We ran r2SCAN meta-GGA on Zr4CoN2 (space group Cmcm) and found that its heat of formation is -1.25 eV per atom.
We ran r²SCAN+rVV10 on vanadium pentoxide (space group #12) and found that its shear modulus is 40 GPa and its modulus of elasticity in tension is 102 GPa.
When C40 NbSi2 (space group P6222) is calculated with r2SCAN meta-GGA, the phonon-limited resistivity at 300 K along the most conductive direction (r2SCAN) is 21.27 μΩ-cm, the ρ$_{max}$/ρ$_{min}$ over crystal directions in r2SCAN is 1.86, the ρ$_{ph}$(77 K) from Ziman's formula with r2SCAN is 2.48 μΩ-cm, the r2SCAN phonon-limited TCR at 300 K is 0.411 % per K, the electron transport lifetime τ$_{tr}$ at 300 K (Drude model, r2SCAN) is 13.2 fs and the ħω_p (r²SCAN) is 3.47 eV. As measured, NbSi2 (P6222) has a plasma energy of 2.3 eV (optical).
When Pb$_4$SeS$_3$ (space group #166) is calculated with r²SCAN+rVV10, the heat of formation is -0.67 eV per atom.
When CuRh2Te4 (space group Fd-3m) is calculated with Meep, on r²SCAN, the wire-grid extinction ratio (ER) at λ = 365 nm is 21.8 dB and the wire-grid transmission for the passed polarisation at 365 nm is 64 %.
We ran r2SCAN meta-GGA on a NaAu$_4$Ga$_2$(2 0 $\bar{1}$) slab (space group #14) and found that its electron work function is 4.14 eV.
When Ti$_3$GeO$_8$ (space group #21) is calculated with Boltzmann equation in r²SCAN, the r2SCAN BTE coherent share of κ$_{lat}$ at 300 K is 6.86 %, the ratio of κ$_L$ in the most conductive direction to that in the least conductive at 300 K (Boltzmann transport, r²SCAN) is 1.46, the lowest directional κ$_L$ at 300 K (r2SCAN, phonon BTE) is 8.84 W/m-K, the mean fractional phonon linewidth ⟨Γ/ω⟩ at T = 300 K from r²SCAN is 2.6 % and the orientationally averaged κ$_{lat}$ at 300 K from r2SCAN is 11.51 W/m-K.
When bridgmanite (magnesium metasilicate) (space group #62) is calculated with r2SCAN meta-GGA, the mass per unit volume is 4.10 g/cm^3, the energy above the lowest-energy combination of other phases is 201 meV/atom and the E$_{coh}$ per atom is 5.85 eV per atom. In the lab, MgSiO3 (Pnma) shows a density of 4.108 g/cm³ (orthorhombic perovskite, single crystal, 298 K).